DFT results

| crystal | case | method | volume per cation at the transition state [Å^3] | calculated energy band gap (at the transition state) [eV] |
|---|---|---|---|---|
| polar orthorhombic (Pca21) Hf0.5Zr0.5O2 with Al on 12.5% of the cation sites and Mo on 6.25% of the cation sites | stress-free, one quasi-random Hf13Zr13Al4Mo2O64 cell, uniform polarization reversal with oxygen crossing the cation planes, through Pbcm | r2SCAN+rVV10 | 31.93 | 1.31 |